Simulation summary

[transition-state theory with Eckart tunneling on ωB97M-V//ωB97X-D3(BJ)] gas-phase reaction Al(CH3CH(CH3)O)(CH3)2 + SiH3OH → Al(CH3CH(CH3)O)(OSiH3)(CH3) + CH4, second reactant: a molecular model of a lone silanol, in its smallest model; surface modeled: silica (remark: not checked against measurements; overstated, as the saddle lies below the reactants): log10 of the bimolecular rate constant in cm³/(molecule·s) at 100 °C (high-pressure limit) = -13.7, log10 of the bimolecular rate constant in cm³/(molecule·s) at 200 °C (high-pressure limit) = -14.2, log10 of the bimolecular rate constant in cm³/(molecule·s) at 300 °C (high-pressure limit) = -14.4, log10 of the bimolecular rate constant in cm³/(molecule·s) at 400 °C (high-pressure limit) = -14.6
[transition-state theory with Eckart tunneling on CCSD(T)//ωB97X-D3(BJ)] addition MoOF4(g) + SiH4(g) → Mo(SiH3)(OH)F4(g) (remark: not checked against measurements; may be far slower at low pressure; its basis overbinds saddles with such heavy atoms, so the barrier is probably too low): log10 of the bimolecular rate constant in cm³/(molecule·s) at 100 °C (high-pressure limit) = -44.6, log10 of the bimolecular rate constant in cm³/(molecule·s) at 200 °C (high-pressure limit) = -38.0, log10 of the bimolecular rate constant in cm³/(molecule·s) at 300 °C (high-pressure limit) = -33.6, log10 of the bimolecular rate constant in cm³/(molecule·s) at 400 °C (high-pressure limit) = -30.4
[transition-state theory with Eckart tunneling on r²SCAN-D4//ωB97X-D3(BJ)] the gas-phase reaction CH3CH2SH + SiH(OSiH3)3 → H2 + Si(OSiH3)3(SCH2CH3), second reactant: a molecular model of a hydride; surface modeled: silica (remark: not checked against measurements): log10 of the bimolecular rate constant in cm³/(molecule·s) at 100 °C (high-pressure limit) = -38.9, log10 of the bimolecular rate constant in cm³/(molecule·s) at 200 °C (high-pressure limit) = -34.2, log10 of the bimolecular rate constant in cm³/(molecule·s) at 300 °C (high-pressure limit) = -31.0, log10 of the bimolecular rate constant in cm³/(molecule·s) at 400 °C (high-pressure limit) = -28.7
[transition-state theory with Eckart tunneling on PBE0-D3(BJ)//ωB97X-D3(BJ)] gas-phase ligand exchange SiH3N(CH3)2 + SiH3N(CH3)2 → SiH2(N(CH3)2)2 + SiH4 (remark: not checked against measurements): log10 of the bimolecular rate constant in cm³/(molecule·s) at 100 °C (high-pressure limit) = -25.2, log10 of the bimolecular rate constant in cm³/(molecule·s) at 200 °C (high-pressure limit) = -23.3, log10 of the bimolecular rate constant in cm³/(molecule·s) at 300 °C (high-pressure limit) = -22.1, log10 of the bimolecular rate constant in cm³/(molecule·s) at 400 °C (high-pressure limit) = -21.2
[transition-state theory with Eckart tunneling on PW6B95-D3(BJ)//ωB97X-D3(BJ)] the gas-phase reaction MoH2Cp2 + SiF(OSiH3)3 → MoHCp2F + SiH(OSiH3)3, second reactant: a molecular model of a fluoride; surface modeled: silica (remark: not checked against measurements): log10 of the bimolecular rate constant in cm³/(molecule·s) at 100 °C (high-pressure limit) = -40.2, log10 of the bimolecular rate constant in cm³/(molecule·s) at 200 °C (high-pressure limit) = -35.2, log10 of the bimolecular rate constant in cm³/(molecule·s) at 300 °C (high-pressure limit) = -31.9, log10 of the bimolecular rate constant in cm³/(molecule·s) at 400 °C (high-pressure limit) = -29.6
[transition-state theory with Eckart tunneling on PW6B95-D3(BJ)//ωB97X-D3(BJ)] the gas-phase ligand exchange Ir(acac)(CO)2 + Al(CH3)3 → Ir(CH3)(CO)2 + Al(acac)(CH3)2, acac: acetylacetonate (remark: not checked against measurements; overstated, as the saddle lies below the reactants): log10 of the bimolecular rate constant in cm³/(molecule·s) at 100 °C (high-pressure limit) = -15.0, log10 of the bimolecular rate constant in cm³/(molecule·s) at 200 °C (high-pressure limit) = -15.1, log10 of the bimolecular rate constant in cm³/(molecule·s) at 300 °C (high-pressure limit) = -15.0, log10 of the bimolecular rate constant in cm³/(molecule·s) at 400 °C (high-pressure limit) = -15.0
[transition-state theory with Eckart tunneling on PW6B95-D3(BJ)//ωB97X-D3(BJ)] gas-phase oxygen transfer CoCp(CO) + N2O → CoOCp(CO) + N2 (remark: the same calculation in ωB97M-V missed its lab check on rates; part of the path wasn't followed, so the barrier may be higher): log10 of the bimolecular rate constant in cm³/(molecule·s) at 100 °C (high-pressure limit) = -26.7, log10 of the bimolecular rate constant in cm³/(molecule·s) at 200 °C (high-pressure limit) = -23.9, log10 of the bimolecular rate constant in cm³/(molecule·s) at 300 °C (high-pressure limit) = -22.1, log10 of the bimolecular rate constant in cm³/(molecule·s) at 400 °C (high-pressure limit) = -20.8
[transition-state theory with Eckart tunneling on PW6B95-D3(BJ)//ωB97X-D3(BJ)] bimolecular oxidative-addition reaction between IrCl(CO)2(g) and HCl(g) producing IrHCl2(CO)2(g) (remark: the same calculation in ωB97M-V missed its lab check on rates; overstated, as the saddle lies below the reactants; may be far slower at low pressure): log10 of the bimolecular rate constant in cm³/(molecule·s) at 100 °C (high-pressure limit) = -10.6, log10 of the bimolecular rate constant in cm³/(molecule·s) at 200 °C (high-pressure limit) = -11.2, log10 of the bimolecular rate constant in cm³/(molecule·s) at 300 °C (high-pressure limit) = -11.5, log10 of the bimolecular rate constant in cm³/(molecule·s) at 400 °C (high-pressure limit) = -11.7
[transition-state theory with Eckart tunneling on ωB97M-V//ωB97X-D3(BJ)] gas-phase ligand exchange SiH3N(CH3)2 + Al(C2H5)3 → SiH3CH2CH3 + Al(N(CH3)2)(C2H5)2 (remark: not checked against measurements; overstated, as the saddle lies below the reactants): log10 of the bimolecular rate constant in cm³/(molecule·s) at 100 °C (high-pressure limit) = -17.9, log10 of the bimolecular rate constant in cm³/(molecule·s) at 200 °C (high-pressure limit) = -17.6, log10 of the bimolecular rate constant in cm³/(molecule·s) at 300 °C (high-pressure limit) = -17.4, log10 of the bimolecular rate constant in cm³/(molecule·s) at 400 °C (high-pressure limit) = -17.2
[transition-state theory with Eckart tunneling on PBE0-D3(BJ)//ωB97X-D3(BJ)] gas-phase reaction MoCl5 + Si(OOH)(OSiH3)3 → Mo(OOSi(OSiH3)3)Cl4 + HCl, second reactant: a molecular model of a hydroperoxide; surface modeled: silica (remark: not checked against measurements; another of the model's groups binds in the highest saddle, which may lie too low): log10 of the bimolecular rate constant in cm³/(molecule·s) at 100 °C (high-pressure limit) = -18.5, log10 of the bimolecular rate constant in cm³/(molecule·s) at 200 °C (high-pressure limit) = -18.3, log10 of the bimolecular rate constant in cm³/(molecule·s) at 300 °C (high-pressure limit) = -18.1, log10 of the bimolecular rate constant in cm³/(molecule·s) at 400 °C (high-pressure limit) = -17.9
[transition-state theory with Eckart tunneling on r²SCAN-D4//ωB97X-D3(BJ)] homogeneous gas-phase protolytic reaction between SiH2I2 and CH3OH producing SiHI2OCH3 and H2 (remark: the same calculation in ωB97M-V missed its lab check on rates): log10 of the bimolecular rate constant in cm³/(molecule·s) at 100 °C (high-pressure limit) = -28.2, log10 of the bimolecular rate constant in cm³/(molecule·s) at 200 °C (high-pressure limit) = -25.4, log10 of the bimolecular rate constant in cm³/(molecule·s) at 300 °C (high-pressure limit) = -23.5, log10 of the bimolecular rate constant in cm³/(molecule·s) at 400 °C (high-pressure limit) = -22.1
[transition-state theory with Eckart tunneling on PBE0-D3(BJ)//ωB97X-D3(BJ)] gas-phase protolysis Rh(C2H4)2Cp + HI → Rh(C2H4)2I + CpH (remark: the same calculation in ωB97M-V missed its lab check on rates): log10 of the bimolecular rate constant in cm³/(molecule·s) at 100 °C (high-pressure limit) = -21.9, log10 of the bimolecular rate constant in cm³/(molecule·s) at 200 °C (high-pressure limit) = -20.2, log10 of the bimolecular rate constant in cm³/(molecule·s) at 300 °C (high-pressure limit) = -19.1, log10 of the bimolecular rate constant in cm³/(molecule·s) at 400 °C (high-pressure limit) = -18.3
[transition-state theory with Eckart tunneling on PBE0-D3(BJ)//ωB97X-D3(BJ)] gas-phase reaction Hf(CH3O)(MeCp)2(CH3) + Si(NH2)4 → Hf(NHSi(NH2)3)(MeCp)2(CH3) + CH3OH, second reactant: a molecular model of an amino group; surface modeled: silicon nitride (remark: not checked against measurements): log10 of the bimolecular rate constant in cm³/(molecule·s) at 100 °C (high-pressure limit) = -24.7, log10 of the bimolecular rate constant in cm³/(molecule·s) at 200 °C (high-pressure limit) = -23.0, log10 of the bimolecular rate constant in cm³/(molecule·s) at 300 °C (high-pressure limit) = -21.9, log10 of the bimolecular rate constant in cm³/(molecule·s) at 400 °C (high-pressure limit) = -21.1
[transition-state theory with Eckart tunneling on PBE0-D3(BJ)//ωB97X-D3(BJ)] gas-phase reaction Ru(EtCp)(dmpd) + Si(NH2)4 → Ru(NHSi(NH2)3)(EtCp) + Hdmpd, second reactant: a molecular model of an amino group; surface modeled: silicon nitride; Hdmpd: 2,4-dimethyl-1,3-pentadiene, dmpd: 2,4-dimethylpentadienyl (remark: not checked against measurements): log10 of the bimolecular rate constant in cm³/(molecule·s) at 100 °C (high-pressure limit) = -28.4, log10 of the bimolecular rate constant in cm³/(molecule·s) at 200 °C (high-pressure limit) = -25.8, log10 of the bimolecular rate constant in cm³/(molecule·s) at 300 °C (high-pressure limit) = -24.0, log10 of the bimolecular rate constant in cm³/(molecule·s) at 400 °C (high-pressure limit) = -22.8
[transition-state theory with Eckart tunneling on ωB97M-V//ωB97X-D3(BJ)] gas-phase reaction Si(CH3)3(OCH3) + Si(OH)(CH3)(OSiH3)2 → Si(CH3)(OSiH3)2(OSi(CH3)3) + CH3OH, second reactant: a molecular model of a silanol beside a methyl; surface modeled: a low-k organosilicate (remark: not checked against measurements): log10 of the bimolecular rate constant in cm³/(molecule·s) at 100 °C (high-pressure limit) = -30.6, log10 of the bimolecular rate constant in cm³/(molecule·s) at 200 °C (high-pressure limit) = -27.8, log10 of the bimolecular rate constant in cm³/(molecule·s) at 300 °C (high-pressure limit) = -26.0, log10 of the bimolecular rate constant in cm³/(molecule·s) at 400 °C (high-pressure limit) = -24.7
[transition-state theory with Eckart tunneling on PBE0-D3(BJ)//ωB97X-D3(BJ)] homogeneous gas-phase protolytic reaction between ZrF4 and N2H4 producing Zr(NH2NH)F3 and HF (remark: the same calculation in ωB97M-V missed its lab check on rates): log10 of the bimolecular rate constant in cm³/(molecule·s) at 100 °C (high-pressure limit) = -18.3, log10 of the bimolecular rate constant in cm³/(molecule·s) at 200 °C (high-pressure limit) = -17.2, log10 of the bimolecular rate constant in cm³/(molecule·s) at 300 °C (high-pressure limit) = -16.5, log10 of the bimolecular rate constant in cm³/(molecule·s) at 400 °C (high-pressure limit) = -16.0
[transition-state theory with Eckart tunneling on ωB97M-V//ωB97X-D3(BJ)] gas-phase reaction Ru(cyclo[CHCHCHCHN])(EtCp) + Si(OH)4 → Ru(cyclo[CHCHCHCHN])(OSi(OH)3) + EtCpH, second reactant: a molecular model of a silanol, in a model with no Si-H; surface modeled: silica; EtCpH: 1-ethylcyclopentadiene (remark: not checked against measurements): log10 of the bimolecular rate constant in cm³/(molecule·s) at 100 °C (high-pressure limit) = -41.4, log10 of the bimolecular rate constant in cm³/(molecule·s) at 200 °C (high-pressure limit) = -35.8, log10 of the bimolecular rate constant in cm³/(molecule·s) at 300 °C (high-pressure limit) = -32.3, log10 of the bimolecular rate constant in cm³/(molecule·s) at 400 °C (high-pressure limit) = -29.9
[transition-state theory with Eckart tunneling on PW6B95-D3(BJ)//ωB97X-D3(BJ)] gas-phase reaction MoOCl4 + cyclo[OSiH2OSiH2OSiH2OSiH2] → MoO(OSiH2OSiH2OSiH2OSiH2Cl)Cl3, second reactant: a molecular model of a siloxane ring of four Si; surface modeled: silica (remark: not checked against measurements): log10 of the bimolecular rate constant in cm³/(molecule·s) at 100 °C (high-pressure limit) = -23.6, log10 of the bimolecular rate constant in cm³/(molecule·s) at 200 °C (high-pressure limit) = -22.0, log10 of the bimolecular rate constant in cm³/(molecule·s) at 300 °C (high-pressure limit) = -20.9, log10 of the bimolecular rate constant in cm³/(molecule·s) at 400 °C (high-pressure limit) = -20.1
[transition-state theory with Eckart tunneling on r²SCAN-D4//ωB97X-D3(BJ)] gas-phase abstraction Cu(iPr-amd) + CH3 → Cu(CH3CH(CH2)NC(CH3)NCH(CH3)CH3) + CH4, iPr-amd: N,N'-diisopropylacetamidinate (remark: not checked against measurements; the pair may be trapped as a complex): log10 of the bimolecular rate constant in cm³/(molecule·s) at 100 °C (high-pressure limit) = -12.9, log10 of the bimolecular rate constant in cm³/(molecule·s) at 200 °C (high-pressure limit) = -13.1, log10 of the bimolecular rate constant in cm³/(molecule·s) at 300 °C (high-pressure limit) = -13.2, log10 of the bimolecular rate constant in cm³/(molecule·s) at 400 °C (high-pressure limit) = -13.2
[transition-state theory with Eckart tunneling on r²SCAN-D4//ωB97X-D3(BJ)] gas-phase abstraction Rh(acac)3 + H → Rh(CH3C(O)CHC(CH2)O)(acac)2 + H2, acac: acetylacetonate (remark: not checked against measurements): log10 of the bimolecular rate constant in cm³/(molecule·s) at 100 °C (high-pressure limit) = -10.4, log10 of the bimolecular rate constant in cm³/(molecule·s) at 200 °C (high-pressure limit) = -10.3, log10 of the bimolecular rate constant in cm³/(molecule·s) at 300 °C (high-pressure limit) = -10.2, log10 of the bimolecular rate constant in cm³/(molecule·s) at 400 °C (high-pressure limit) = -10.2
[transition-state theory with Eckart tunneling on ωB97M-V//ωB97X-D3(BJ)] gas-phase reaction SiCl3(CH2CH2CH3) + Si(NH2)4 → Si(NH2)3(NHSiCl2(CH2CH2CH3)) + HCl, second reactant: a molecular model of an amino group; surface modeled: silicon nitride (remark: not checked against measurements): log10 of the bimolecular rate constant in cm³/(molecule·s) at 100 °C (high-pressure limit) = -19.5, log10 of the bimolecular rate constant in cm³/(molecule·s) at 200 °C (high-pressure limit) = -18.7, log10 of the bimolecular rate constant in cm³/(molecule·s) at 300 °C (high-pressure limit) = -18.2, log10 of the bimolecular rate constant in cm³/(molecule·s) at 400 °C (high-pressure limit) = -17.9
[transition-state theory with Eckart tunneling on PBE0-D3(BJ)//ωB97X-D3(BJ)] gas-phase oxidative addition Cu(hfac) + Si2H6 → Cu(SiH3)2(hfac), hfac: hexafluoroacetylacetonate (remark: the same calculation in ωB97M-V missed its lab check on rates; in ωB97M-V at 300 °C it's limited by collisions, so only an upper bound; overstated, as the saddle lies below the reactants; may be far slower at low pressure): log10 of the bimolecular rate constant in cm³/(molecule·s) at 100 °C (high-pressure limit) = -9.5, log10 of the bimolecular rate constant in cm³/(molecule·s) at 200 °C (high-pressure limit) = -9.5, log10 of the bimolecular rate constant in cm³/(molecule·s) at 300 °C (high-pressure limit) = -9.4, log10 of the bimolecular rate constant in cm³/(molecule·s) at 400 °C (high-pressure limit) = -9.4
[transition-state theory with Eckart tunneling on PBE0-D3(BJ)//ωB97X-D3(BJ)] gas-phase oxygen transfer Ir(acac) + N2O → IrO(acac) + N2, acac: acetylacetonate (remark: the same calculation in ωB97M-V missed its lab check on rates; in ωB97M-V at 300 °C it's limited by collisions, so only an upper bound; needs a change of spin, so may be far slower; overstated, as the saddle lies below the reactants; strong spin-orbit coupling is left out): log10 of the high-pressure-limit rate constant (cm³ molecule⁻¹ s⁻¹) for the singlet pathway at 100 °C = -9.4, log10 of the high-pressure-limit rate constant (cm³ molecule⁻¹ s⁻¹) for the singlet pathway at 200 °C = -9.4, log10 of the high-pressure-limit rate constant (cm³ molecule⁻¹ s⁻¹) for the singlet pathway at 300 °C = -9.4, log10 of the high-pressure-limit rate constant (cm³ molecule⁻¹ s⁻¹) for the singlet pathway at 400 °C = -9.4
[transition-state theory with Eckart tunneling on PBE0-D3(BJ)//ωB97X-D3(BJ)] vapor-phase conversion of Ni(CO)3 and N2O to NiO(CO)3 and N2 via oxygen transfer (remark: the same calculation in ωB97M-V missed its lab check on rates; needs a change of spin, so may be far slower; a far lower saddle may exist; a path in another spin may be far faster): decadic logarithm of the infinite-pressure rate coefficient in cm³ s⁻¹ molecule⁻¹ for the triplet route at 100 °C = -40.7, decadic logarithm of the infinite-pressure rate coefficient in cm³ s⁻¹ molecule⁻¹ for the triplet route at 200 °C = -34.6, decadic logarithm of the infinite-pressure rate coefficient in cm³ s⁻¹ molecule⁻¹ for the triplet route at 300 °C = -30.7, decadic logarithm of the infinite-pressure rate coefficient in cm³ s⁻¹ molecule⁻¹ for the triplet route at 400 °C = -27.9
[transition-state theory with Eckart tunneling on PBE0-D3(BJ)//ωB97X-D3(BJ)] gas-phase protolysis Ru(EtCp)(dmpd) + HI → Ru(EtCp)I + Hdmpd, Hdmpd: 2,4-dimethyl-1,3-pentadiene, dmpd: 2,4-dimethylpentadienyl (remark: the same calculation in ωB97M-V missed its lab check on rates; a far lower saddle may exist): log10 of the bimolecular rate constant in cm³/(molecule·s) at 100 °C (high-pressure limit) = -16.8, log10 of the bimolecular rate constant in cm³/(molecule·s) at 200 °C (high-pressure limit) = -15.2, log10 of the bimolecular rate constant in cm³/(molecule·s) at 300 °C (high-pressure limit) = -15.0, log10 of the bimolecular rate constant in cm³/(molecule·s) at 400 °C (high-pressure limit) = -14.8
[transition-state theory with Eckart tunneling on r²SCAN-D4//ωB97X-D3(BJ) (ωB97X-V for some structures)] gas-phase reaction MoOCl4 + B(OH)(OSiH3)2 → Mo(OB(OSiH3)2)(OH)Cl4, second reactant: a molecular model of boron's hydroxyl; surface modeled: silica (remark: not checked against measurements): log10 of the bimolecular rate constant in cm³/(molecule·s) at 100 °C (high-pressure limit) = -28.5, log10 of the bimolecular rate constant in cm³/(molecule·s) at 200 °C (high-pressure limit) = -26.0, log10 of the bimolecular rate constant in cm³/(molecule·s) at 300 °C (high-pressure limit) = -24.2, log10 of the bimolecular rate constant in cm³/(molecule·s) at 400 °C (high-pressure limit) = -23.0
[transition-state theory with Eckart tunneling on r²SCAN-D4//ωB97X-D3(BJ)] homogeneous gas-phase protolytic reaction between Rh(CH2CHCH2)(CO)2 and HCOOH producing Rh(HCOO)(CO)2 and CH3CHCH2 (remark: the same calculation in ωB97M-V missed its lab check on rates; part of the path wasn't followed, so the barrier may be higher): log10 of the bimolecular rate constant in cm³/(molecule·s) at 100 °C (high-pressure limit) = -20.1, log10 of the bimolecular rate constant in cm³/(molecule·s) at 200 °C (high-pressure limit) = -19.1, log10 of the bimolecular rate constant in cm³/(molecule·s) at 300 °C (high-pressure limit) = -18.4, log10 of the bimolecular rate constant in cm³/(molecule·s) at 400 °C (high-pressure limit) = -17.8
[transition-state theory with Eckart tunneling on PBE0-D3(BJ)//ωB97X-D3(BJ)] the gas-phase protolysis MoF6 + N2H4 → Mo(NH2NH)F5 + HF (remark: the same calculation in ωB97M-V missed its lab check on rates): log10 of the bimolecular rate constant in cm³/(molecule·s) at 100 °C (high-pressure limit) = -17.7, log10 of the bimolecular rate constant in cm³/(molecule·s) at 200 °C (high-pressure limit) = -16.9, log10 of the bimolecular rate constant in cm³/(molecule·s) at 300 °C (high-pressure limit) = -16.3, log10 of the bimolecular rate constant in cm³/(molecule·s) at 400 °C (high-pressure limit) = -15.9
[transition-state theory with Eckart tunneling on ωB97M-V//ωB97X-D3(BJ)] addition MoO2I2(g) + H2(g) → MoH(O)(OH)I2(g) (remark: not checked against measurements; may be far slower at low pressure): log10 of the bimolecular rate constant in cm³/(molecule·s) at 100 °C (high-pressure limit) = -35.0, log10 of the bimolecular rate constant in cm³/(molecule·s) at 200 °C (high-pressure limit) = -30.5, log10 of the bimolecular rate constant in cm³/(molecule·s) at 300 °C (high-pressure limit) = -27.3, log10 of the bimolecular rate constant in cm³/(molecule·s) at 400 °C (high-pressure limit) = -25.0
[transition-state theory with Eckart tunneling on ωB97M-V//ωB97X-D3(BJ)] bimolecular gas-phase exchange SiCl(CH3)3 + BH3 → SiHCl(CH3)2 + BH2CH3 (remark: not checked against measurements): log10 of the bimolecular rate constant in cm³/(molecule·s) at 100 °C (high-pressure limit) = -21.5, log10 of the bimolecular rate constant in cm³/(molecule·s) at 200 °C (high-pressure limit) = -19.9, log10 of the bimolecular rate constant in cm³/(molecule·s) at 300 °C (high-pressure limit) = -18.8, log10 of the bimolecular rate constant in cm³/(molecule·s) at 400 °C (high-pressure limit) = -18.1
[transition-state theory with Eckart tunneling on PBE0-D3(BJ)//ωB97X-D3(BJ)] gas-phase formation of SiHCl2SiCl3 and HCl from SiCl4 and SiH2Cl2 by silylation (remark: not checked against measurements): log10 of the bimolecular rate constant in cm³/(molecule·s) at 100 °C (high-pressure limit) = -49.0, log10 of the bimolecular rate constant in cm³/(molecule·s) at 200 °C (high-pressure limit) = -41.7, log10 of the bimolecular rate constant in cm³/(molecule·s) at 300 °C (high-pressure limit) = -36.8, log10 of the bimolecular rate constant in cm³/(molecule·s) at 400 °C (high-pressure limit) = -33.4
[transition-state theory with Eckart tunneling on PBE0-D3(BJ)//ωB97X-D3(BJ)] the gas-phase reaction Hf(CH3)2Cp2 + SiH3NHSiH3 → Hf(N(SiH3)2)(CH3)2Cp + CpH, second reactant: a molecular model of an imide bridge; surface modeled: silicon nitride (remark: not checked against measurements): log10 of the bimolecular rate constant in cm³/(molecule·s) at 100 °C (high-pressure limit) = -32.6, log10 of the bimolecular rate constant in cm³/(molecule·s) at 200 °C (high-pressure limit) = -29.2, log10 of the bimolecular rate constant in cm³/(molecule·s) at 300 °C (high-pressure limit) = -26.9, log10 of the bimolecular rate constant in cm³/(molecule·s) at 400 °C (high-pressure limit) = -25.3